At the DFT (PBE) level, a (001)-oriented η-AuSn4 surface [Ccce] (slab thickness = 13.1 Å) shows a surface formation energy of 0.45 J/m².

At the DFT (PBEsol) level, a (001)-oriented rutile IrO2 surface (slab thickness = 7.9 Å) shows a surface formation energy of 2.83 J/m².

According to PET-OMAD-S (machine-learned potential), a (10-10)-oriented Sc2YN3 surface [P-3m1] (slab thickness = 5.6 Å) has a surface formation energy of 3.01 J/m².

At the PET-OMAD-S (machine-learned potential) level, the (11-20) surface of GaP [R-3m] (3.9 Å film) shows a surface formation energy of 0.85 J/m². As measured, GaP (zinc-blende, F-43m) has a surface energy of 1.9 J/m² ((110) face).

According to DFT (PBEsol), a (110)-oriented CsCl-type RuSi surface (slab thickness = 8.2 Å) has a surface formation energy of 1.95 J/m².

At the PET-OMat-S (machine-learned potential) level, the (110) surface of NbP [I41md] (3.5 Å film) shows a surface formation energy of 2.04 J/m².

At the DFT-LDA level, the (10-10) surface of NiAs-type CrTe [P63/mmc] (7.0 Å film) (remark: doubtful: it includes the strain energy of another functional's geometry) shows a surface formation energy of 0.68 J/m².

At the RPBE level, the (001) surface of rock-salt YN [Fm-3m] (12.1 Å film) (remark: doubtful: it includes the strain energy of another functional's geometry) shows a surface formation energy of 0.80 J/m².

According to r2SCAN meta-GGA, a (100)-oriented SrFe2As2 surface [I4/mmm] (slab thickness = 4.0 Å) (remark: doubtful: it includes the strain energy of another functional's geometry) has a surface formation energy of 1.20 J/m².

At the RPBE level, a (110)-oriented β-Sn surface [I41/amd] (slab thickness = 10.3 Å) (remark: doubtful: it includes the strain energy of another functional's geometry) shows a surface formation energy of 0.36 J/m². Experiment gives Sn (I41/amd) a mean surface energy of 0.673 J/m² (at melting point, in vacuum, zero creep).

According to SevenNet-0 (machine-learned potential), a (11-20)-oriented ScAgS2 surface [R3m] (slab thickness = 7.4 Å) has a surface formation energy of 0.48 J/m².

At the PBE+D3(BJ) level, a (100)-oriented ordered Ge0.5Si0.5O2 surface [Pmn21] (slab thickness = 8.3 Å) (remark: doubtful: it includes the strain energy of another functional's geometry) shows a surface formation energy of 2.38 J/m².

According to DFT-LDA, a (001)-oriented NbH surface [I4/mmm] (slab thickness = 11.8 Å) (remark: doubtful: it includes the strain energy of another functional's geometry) has a surface formation energy of 2.95 J/m².

At the revTPSS level, a (100)-oriented ordered Ba0.5Sr0.5Hf0.5Zr0.5O3 surface [I-4] (slab thickness = 11.7 Å) (remark: doubtful: it includes the strain energy of another functional's geometry) shows a surface formation energy of 1.22 J/m².

According to PET-MAD-S 1.6 (machine-learned potential), a (010)-oriented monoclinic HfO2 surface [P21/c] (slab thickness = 7.7 Å) has a surface formation energy of 2.81 J/m².

According to DFT-LDA, a (010)-oriented ordered Ta0.5Nb0.5P surface [Cm] (slab thickness = 8.4 Å) (remark: doubtful: it includes the strain energy of another functional's geometry) has a surface formation energy of 3.13 J/m².

At the PET-MAD-S 1.6 (machine-learned potential) level, a (11-20)-oriented ordered TiPtGe0.5Si0.5 surface [R3m] (slab thickness = 6.2 Å) shows a surface formation energy of 2.10 J/m².

At the DFT (PBEsol) level, a (010)-oriented TiIrSi2 surface [P21/m] (slab thickness = 4.0 Å) shows a surface formation energy of 1.67 J/m².

According to bond-order (force field), the (10-10) surface of wurtzite CdTe [P63mc] (16.2 Å film) has a surface formation energy of 0.49 J/m².

According to PET-OMAD-S (machine-learned potential), a (001)-oriented Au4Ag surface [Immm] (slab thickness = 7.4 Å) has a surface formation energy of 1.19 J/m².

At the PBE+D3(BJ) level, a (0001)-oriented alpha-quartz GeO2 surface (slab thickness = 5.7 Å) (remark: doubtful: it includes the strain energy of another functional's geometry) shows a surface formation energy of 1.76 J/m².

According to SevenNet-l3i5+D3(BJ) (machine-learned potential), a (100)-oriented YSc2In3N6 surface [C2/m] (slab thickness = 7.0 Å) has a surface formation energy of 1.35 J/m².

At the r2SCAN meta-GGA level, a (010)-oriented CoNiGe2 surface [Pmc21] (slab thickness = 11.7 Å) shows a surface formation energy of 2.02 J/m².

According to DFT (PBEsol), the (11-20) surface of CoCu [P-6m2] (4.9 Å film) has a surface formation energy of 2.30 J/m².

According to DFT (PBEsol), a (010)-oriented CoNiGeSi surface [P21/m] (slab thickness = 8.1 Å) has a surface formation energy of 2.07 J/m².

At the DFT (PBE) level, a (10-10)-oriented 1T-NiTe2 surface (slab thickness = 10.0 Å) shows a surface formation energy of 0.41 J/m².

At the r2SCAN+rVV10 level, a (11-20)-oriented AlB2-type MoB2 surface (slab thickness = 4.5 Å) (remark: doubtful: it includes the strain energy of another functional's geometry) shows a surface formation energy of 2.62 J/m².

According to DFT (PBEsol), the (010) surface of Ta4VC5 [Immm] (6.6 Å film) has a surface formation energy of 1.73 J/m².

According to MACE-MPA-0 (machine-learned potential), a (010)-oriented CuSe2 surface [Pnnm] (slab thickness = 15.6 Å) has a surface formation energy of 0.10 J/m².

At the DFT-LDA level, a (001)-oriented rocksalt KCl surface [Fm-3m] (slab thickness = 12.5 Å) shows a surface formation energy of 0.19 J/m². As measured, it has a surface energy of 0.11 J/m² ((001) face, extrapolated to 0 K, cleavage or contact angle).

At the DFT (PBEsol) level, the (11-20) surface of Al2CS [R3m] (10.4 Å film) (remark: doubtful: it includes the strain energy of another functional's geometry) shows a surface formation energy of 1.28 J/m².

According to PET-OMAD-S (machine-learned potential), a (110)-oriented TiGeSi surface [Fdd2] (slab thickness = 10.6 Å) has a surface formation energy of 1.76 J/m².